Computed values

Ge1 Ni4 P1 [Pnma] was studied in r2SCAN meta-GGA, where its Ni 3d partial density of states at the Fermi level per eV per Ni atom equals 0.40, its Ge 4s partial density of states at the Fermi level per eV per Ge atom equals 0.071, its Ge 4p partial density of states at the Fermi level per eV per Ge atom equals 0.28 and its P 3p partial density of states at the Fermi level per eV per P atom equals 0.27.
Within r2SCAN meta-GGA, Rh₅Sn₃ intermetallic [Pbam] is found to have a Rh 4d partial density of states at the Fermi level per eV per Rh atom of 0.95, a Sn 5s partial density of states at the Fermi level per eV per Sn atom of 0.061 and a Sn 5p partial density of states at the Fermi level per eV per Sn atom of 0.13.
Within r2SCAN meta-GGA, Sc₄NiPd₂Ag intermetallic [R3̄m] is found to have a Sc 3d partial density of states at the Fermi level per eV per Sc atom of 0.69, a Ni 3d partial density of states at the Fermi level per eV per Ni atom of 0.52, a Pd 4d partial density of states at the Fermi level per eV per Pd atom of 0.18 and an Ag 4d partial density of states at the Fermi level per eV per Ag atom of 0.054.
As3 La1 Si1 [Pbca] was studied in r2SCAN meta-GGA, where its La 5d partial density of states at the Fermi level per eV per La atom equals 0.098, its La 4f partial density of states at the Fermi level per eV per La atom equals 0.067, its Si 3p partial density of states at the Fermi level per eV per Si atom equals 0.020, its As 4s partial density of states at the Fermi level per eV per As atom equals 0.011 and its As 4p partial density of states at the Fermi level per eV per As atom equals 0.34.
SrPdAg₄ intermetallic [P6̄m2] was studied in r2SCAN meta-GGA, where its Sr 4d partial density of states at the Fermi level per eV per Sr atom equals 0.31, its Pd 4d partial density of states at the Fermi level per eV per Pd atom equals 0.15 and its Ag 4d partial density of states at the Fermi level per eV per Ag atom equals 0.039.
Within r2SCAN meta-GGA, SrCaAgZn intermetallic [Amm2] is found to have a Sr 4d partial density of states at the Fermi level per eV per Sr atom of 0.75, a Ca 3d partial density of states at the Fermi level per eV per Ca atom of 0.54, an Ag 4d partial density of states at the Fermi level per eV per Ag atom of 0.028 and a Zn 3d partial density of states at the Fermi level per eV per Zn atom of 0.005.
Within r2SCAN meta-GGA, LaAu₄Zn₉ intermetallic [I4/mcm] is found to have a La 5d partial density of states at the Fermi level per eV per La atom of 1.07, a La 4f partial density of states at the Fermi level per eV per La atom of 0.14, an Au 5d partial density of states at the Fermi level per eV per Au atom of 0.064 and a Zn 3d partial density of states at the Fermi level per eV per Zn atom of 0.006.
Within r2SCAN meta-GGA, PtAu₃Zn₈ intermetallic [Fmmm] is found to have a Pt 5d partial density of states at the Fermi level per eV per Pt atom of 0.17, an Au 5d partial density of states at the Fermi level per eV per Au atom of 0.047 and a Zn 3d partial density of states at the Fermi level per eV per Zn atom of 0.007.
Within r2SCAN meta-GGA, the magnesium vanadium boride MgVB₄ [P6/mmm] is found to have a V 3d partial density of states at the Fermi level per eV per V atom of 0.63 and a B 2p partial density of states at the Fermi level per eV per B atom of 0.092.
Within r2SCAN meta-GGA, FeRu₅Al₄ intermetallic [P4/mmm] is found to have a Fe 3d partial density of states at the Fermi level per eV per Fe atom of 0.40, a Ru 4d partial density of states at the Fermi level per eV per Ru atom of 1.26 and an Al 3p partial density of states at the Fermi level per eV per Al atom of 0.15.
the cobalt vanadium telluride Co₂VTe₆ [C2/m] was studied in r2SCAN+rVV10, where its Co 3d partial density of states at the Fermi level per eV per Co atom equals 0.38, its V 3d partial density of states at the Fermi level per eV per V atom equals 1.00, its Te 5s partial density of states at the Fermi level per eV per Te atom equals 0.007 and its Te 5p partial density of states at the Fermi level per eV per Te atom equals 0.25.
the neptunium beryllium phosphide NpBeP [P6₃/mmc] was studied in r2SCAN meta-GGA, where its Np 6d partial density of states at the Fermi level per eV per Np atom equals 0.27, its Np 5f partial density of states at the Fermi level per eV per Np atom equals 0.51 and its P 3p partial density of states at the Fermi level per eV per P atom equals 0.079.
Within r2SCAN meta-GGA, La₂Pt₄CuZn₃ intermetallic [P4̄m2] is found to have a La 5d partial density of states at the Fermi level per eV per La atom of 0.71, a La 4f partial density of states at the Fermi level per eV per La atom of 0.081, a Pt 5d partial density of states at the Fermi level per eV per Pt atom of 0.18, a Cu 3d partial density of states at the Fermi level per eV per Cu atom of 0.097 and a Zn 3d partial density of states at the Fermi level per eV per Zn atom of 0.011.
Within r2SCAN+rVV10, the rubidium cerium protactinium sulfide Rb₄CePa₃S₁₂ [Im3̄m] is found to have a Ce 5d partial density of states at the Fermi level per eV per Ce atom of 0.002, a Ce 4f partial density of states at the Fermi level per eV per Ce atom of 0.11, a Pa 6d partial density of states at the Fermi level per eV per Pa atom of 0.003, a Pa 5f partial density of states at the Fermi level per eV per Pa atom of 0.074 and a S 3p partial density of states at the Fermi level per eV per S atom of 0.54.
the barium yttrium telluride Ba₂Y₃Te₆ [C2/m] was studied in r2SCAN+rVV10, where its Ba 5d partial density of states at the Fermi level per eV per Ba atom equals 0.40, its Y 4d partial density of states at the Fermi level per eV per Y atom equals 0.69, its Te 5s partial density of states at the Fermi level per eV per Te atom equals 0.002 and its Te 5p partial density of states at the Fermi level per eV per Te atom equals 0.041.
Y₆Ga₂Al intermetallic [P6̄2m] was studied in r2SCAN meta-GGA, where its Y 4d partial density of states at the Fermi level per eV per Y atom equals 0.64, its Ga 4s partial density of states at the Fermi level per eV per Ga atom equals 0.008, its Ga 4p partial density of states at the Fermi level per eV per Ga atom equals 0.39 and its Al 3p partial density of states at the Fermi level per eV per Al atom equals 0.19.